As2Se3 (space group P-1) by r2SCAN + spin-orbit coupling => undoped carriers of each sign (600 K) 1.3e+14 per cm³
ScMnAu₄ intermetallic (space group P4/mmm, tetragonal) by r2SCAN + spin-orbit coupling => orbital moments (spins along c, Mn) 0.007 μB, orbital moments (spins along a, Mn) -0.001 μB
trigonal Mg(OH)₂(0001) deposited on cubic TaC(100) by r2SCAN+rVV10 (remark: an idealized interface; this method failed its lab check) => inverse interface capacitance with relaxed ions -5.1 m²/F, added equivalent oxide thickness with relaxed ions -1.7 Å
TiTa₂Mn₃ intermetallic (space group P4/mmm, tetragonal) by r2SCAN => Curie temperature 166 K